DFT results

Zn2Pt2InMg [Imm2, #44] by r2SCAN meta-GGA (remark: doubtful: it includes the strain energy of another functional's geometry) => mixing energy relative to MgPtZn and InPtZn in the Imma structure -39.47 meV atom⁻¹
Zn4Pt4In3Mg [Pmm2, #25] by PET-MAD-S 1.6 (machine-learned potential) (remark: doubtful: the cell and its end members may not have kept one structure) => mixing energy relative to MgPtZn and InPtZn in the Imma structure -15.12 meV atom⁻¹